Calculated properties

[r2SCAN] CuAgZn (space group C2/m, #12): unscreened plasma energy of free electrons = 9.08 eV, least unscreened plasma energy over polarisations = 8.82 eV, lowest plasmon = 9.53 eV, plasmonic quality −ε1/ε2 at 633 nm = 5.9, sunlight absorbed by an opaque piece = 15 %, daylight through a 10 nm film = 54 %
[r2SCAN] Nb5MoSb2 (space group P-4m2, #115): interband ε2 (0.5 eV) = 55, interband ε2 (0.75 eV) = 52, interband ε2 (1 eV) = 44, interband ε2 (1.25 eV) = 42, interband ε2 (1.5 eV) = 37, interband ε2 (2 eV) = 32
[r2SCAN+U+rVV10] CrCl3·6H2O (space group C2/c, #15): mean spins with what they induce (Cr) = 3 μB
[r2SCAN] ScCoSi2 (space group Pnma): unscreened plasma energy of free electrons = 2.30 eV, least unscreened plasma energy over polarisations = 1.18 eV, lowest plasmon = 18.69 eV, sunlight absorbed by an opaque piece = 48 %, daylight through a 10 nm film = 17 %, width of hyperbolic range = 0.00 eV
[r2SCAN] NaLaCu2P2 (space group P-3m1, #164): plasma frequency = 1.85 eV, rms Fermi velocity = 4.75 ×10⁵ m/s, resistivity times mean free path = 69.5 ×10⁻¹⁶ Ω m², lowest plasma frequency = 1.40 eV, highest plasma frequency = 2.04 eV, resistivity times mean free path along best axis = 58.4 ×10⁻¹⁶ Ω m²
[r2SCAN] PtRhF6 (space group C2, #5): net moment = 0.00 μB per atom
[r2SCAN+rVV10 shifted to the HSE06 gap] Cs2PtBr2F4 (space group I4/mmm, #139): refractive index at 589 nm (across c) = 1.75, refractive index at 589 nm (along c) = 2.41
[r2SCAN+rVV10] KCuIF (space group P3m1): energy of formation = -1.53 eV per atom
[r2SCAN] YRu4Sb12 (space group Im-3, #204): reflectance (450 nm) = 53 %, reflectance (550 nm) = 50 %, reflectance (633 nm) = 47 %, reflectance (650 nm) = 47 %
[r2SCAN] δ-WN (space group P-6m2, #187): interband ε2 (3 eV) = 6.2, interband ε2 (5 eV) = 9.6
[r2SCAN+rVV10] C14H22Cl4N4 (space group P-1, #2): shear modulus = 5.4 GPa, Young's modulus = 14.6 GPa, Poisson ratio = 0.35, density = 1.46 g/cm³, hydrostatic bulk modulus = 14.0 GPa, universal anisotropy index = 3.6
[HSE06] SrY2PdO6 (space group P21/c, #14): calculated least direct gap = 3.57 eV, calculated band gap with spin-orbit coupling = 3.40 eV
[r2SCAN+rVV10] La8As3Te4S (space group R-3m, #166): nearest neighbours (La–S) = 3.00 Å, nearest neighbours (La–As) = 3.02 Å, nearest neighbours (La–Te) = 3.26 Å
[r2SCAN+rVV10] SnVBr4 (space group P2/m, #10), 119Sn Mössbauer spectrum: isomer shift against CaSnO3 or SnO2 (Sn) = 4.25 mm/s, quadrupole splitting (Sn) = 0.31 mm/s, field gradient Vzz (Sn) = -3.45 ×10²¹ V/m², field gradient's asymmetry (Sn) = 0.74
[r2SCAN] V2PdGa (space group P4/mmm, #123): resistivity times mean free path along worst axis = 18.0 ×10⁻¹⁶ Ω m²
[r2SCAN] CrNiPt2 (space group P4/mmm, #123): field gradient Vzz (Cr) = 0.48 ×10²¹ V/m², field gradient's asymmetry (Cr) = 0.00, quadrupole coupling size (Cr) = 1.74 MHz, highest NQR line (Cr) = 0.870 MHz, field gradient Vzz (Ni) = 2.65 ×10²¹ V/m², field gradient's asymmetry (Ni) = 0.00
[r2SCAN] Bi6SeO12 (space group R-3): electrons per atom (filled shells, O 2p) = 5.0, band centre from the valence band top (filled shells, O 2p) = -2.47 eV
[r2SCAN] HoLu2N3 (space group P-3m1, #164): energy of formation = -2.06 eV per atom
[r2SCAN] HfTiPd4 (space group C2/m): mean interband ε2 from 800 to 2500 nm = 22
[r2SCAN] Ag3US4 (space group P2/c, #13): energy above hull = 0.0 meV/atom, cohesive energy = 4.01 eV/atom, density = 7.03 g/cm³, formation energy with spin-orbit coupling = -0.778 eV/atom
[r2SCAN+rVV10] SrCuVTe3 (space group P21/m, #11): electrons per atom (filled shells, Cu 3d) = 9.8, band centre from the Fermi level (filled shells, Cu 3d) = -2.65 eV, electrons per atom (filled shells, V 3d) = 3.8, band centre from the Fermi level (filled shells, V 3d) = -1.30 eV, electrons per atom (filled shells, Te 5s) = 1.8, band centre from the Fermi level (filled shells, Te 5s) = -11.19 eV
[r2SCAN] V9Cu (space group Cmmm): wavelength (dip in reflectance) = 440 nm, reflectance (dip in reflectance) = 50 %
[r2SCAN] Ca2Rh3PdGe4 (space group P-4m2, #115): plasma frequency = 4.00 eV, rms Fermi velocity = 4.14 ×10⁵ m/s, resistivity times mean free path = 13.7 ×10⁻¹⁶ Ω m², lowest plasma frequency = 2.89 eV, highest plasma frequency = 4.46 eV, resistivity times mean free path along best axis = 11.1 ×10⁻¹⁶ Ω m²
[r2SCAN shifted to the HSE06 gap] Sr2BiSbO6 (space group C2/m, #12): refractive index at 589 nm (along b) = 2.15, refractive index at 589 nm (at 5° from a) = 2.16, refractive index at 589 nm (nearly perpendicular to the ab plane) = 2.20
[r2SCAN] Ti2Fe (space group Cmcm, #63): energy of formation = -0.12 eV per atom
[r2SCAN+rVV10] C12H14I2N2Zn (space group C2/c, #15): energy above hull = 130 meV/atom, cohesive energy = 4.64 eV/atom, density = 2.32 g/cm³, formation energy with spin-orbit coupling = -0.146 eV/atom
[r2SCAN] MoNi5Pt6 (space group Cmmm, #65): log moment slope with log volume = 2.08, hydrostatic bulk modulus = 242 GPa
[HSE06] Y4ZnSe3 (space group Pm-3m, #221): calculated band gap = 0.00 eV
[r2SCAN+rVV10] AgGa5Te8 (space group P-42m, #111): shear modulus = 18.3 GPa, Young's modulus = 46.9 GPa, Poisson ratio = 0.28, density = 5.71 g/cm³, hydrostatic bulk modulus = 35.3 GPa, universal anisotropy index = 0.85
[r2SCAN] NaLiMgCl4 (space group Imma, #74): electron density of states mass = 0.43 m_e, effective density of conduction states at 300 K = 7e+18 per cm³, distance to the next conduction band = 0.68 eV, hole mass = 3.3 m_e, hole density of states mass = 8.7 m_e, effective density of valence states at 300 K = 6.4e+20 per cm³
[r2SCAN] VZnGa2 (space group I-4m2, #119): shear modulus = 78.5 GPa, Young's modulus = 194 GPa, Poisson ratio = 0.23, density = 7.37 g/cm³, hydrostatic bulk modulus = 121 GPa, universal anisotropy index = 0.40
[r2SCAN] LaSc2Zn6 (space group P6/mmm, #191): mean Bader basin volume (La) = 21.6 Å³, mean Bader basin volume (Sc) = 12.8 Å³, mean Bader basin volume (Zn) = 20.5 Å³